PBEsol+DMFT at 600 K with a fixed double counting, paramagnetic predicts that Fe4CoNiPd2Al8 [P4/mmm] has a DMFT mass enhancement 1/Z of 2.16, an electronic specific heat coefficient γ per formula unit from dynamical mean-field theory of 49.7 mJ/(mol K²), a maximum DMFT instantaneous local moment √⟨m_z²⟩ of 1.88 μ_B and a largest screened local moment along one axis from paramagnetic DMFT of 0.95 μ_B.